Simulation summary

Zr$_3$ScO (space group Pm$\bar{3}$m, no. 221) by r2SCAN -> density 5.92 g/cm³, energy above competing phases 141 meV/atom, states at Fermi level 1.02 per eV per atom
TiMnSn4 (space group P6222) by r2SCAN -> magnetic moment 0.5 μB/atom
In$_3$Te$_2$Se$_2$ (space group C2/m, no. 12) by the Boltzmann equation for a metal (on r2SCAN's electron-phonon coupling, with PBEsol's spin-orbit correction) -> mean free path of electrons at 300 K in r2SCAN, with any correction for spin-orbit coupling 4.6 nm, phonon-limited resistivity at 300 K 79.09 μΩ cm, resistivity at 300 K of a square wire 8 nm wide in r2SCAN, with any correction for spin-orbit coupling 90.4 μΩ cm, Drude lifetime of the electrons at 300 K in r2SCAN, with any correction for spin-orbit coupling 5.6 fs, ratio of the highest to the lowest resistivity by direction in r2SCAN, with any correction for spin-orbit coupling 2.02, phonon-limited resistivity at 300 K along the best direction in r2SCAN, with any correction for spin-orbit coupling 65.70 μΩ cm
γ-WFe$_2$O$_6$ by r2SCAN+U, with HSE06's ε∞ -> highest vibration at Γ, with the longitudinal shift 848 cm⁻¹, static birefringence 1.18